Calculated properties

| Compound | Space group | Case | Theory | Remark | Principal ¹⁷O hyperfine value (smallest in size) [MHz] | Principal ¹⁷O hyperfine value (middle in size) [MHz] | Principal ¹⁷O hyperfine value (largest in size) [MHz] | Core-polarization part of the isotropic ¹⁷O hyperfine coupling [MHz] |
|---|---|---|---|---|---|---|---|---|
| monoclinic HfO2 | P21/c | S on O's site next to Sr on Hf's site, charge -1, spin 1/2, on the O site with 3 Hf at a mean 2.08 Å, about C1 symmetry, nucleus: O with 4 Hf at 2.14 to 2.29 Å, 2.91 Å from the atom with the most spin | HSE | this charge is never the stable one | -4.06 | -4.21 | -10.6 | 1.55 |
| α-Al$_2$O$_3$ | - | N-for-O substitution next to a Zr-for-Al substitution ($\mathrm{N_{O}}$–$\mathrm{Zr_{Al}}$), charge -1, spin 1/2, about C1 symmetry, nucleus: O with 3 Al at 1.79 to 1.99 Å and 1 Zr at 2.09 Å, 2.09 Å from the atom with the most spin | HSE | - | 5.70 | 6.28 | -9.78 | 2.78 |
| baddeleyite (O$_2$Zr) | - | Pt-for-Zr substitution ($\mathrm{Pt_{Zr}}$), charge -1, spin 1/2, about C1 symmetry, nucleus: O with 1 Pt at 1.98 Å and 2 Zr at 2.02 to 2.15 Å, 1.98 Å from the atom with the most spin | HSE | this charge is never the stable one | -5.66 | -5.98 | -12.2 | 1.12 |
| HfZrO4 | Pc | W on Hf's site next to a vacancy of O, polar orthorhombic phase, Hf and Zr in alternate (001) planes, charge +1, spin 1/2, on the O site with 2 Hf and 2 Zr at a mean 2.19 Å, about C1 symmetry, nucleus: O with 1 W at 2.14 Å, 2 Zr at 2.16 to 2.23 Å, 1 Hf at 2.17 Å and 1 O at 2.45 Å, 2.14 Å from the atom with the most spin | HSE | - | -3.60 | 4.13 | 8.23 | 0.81 |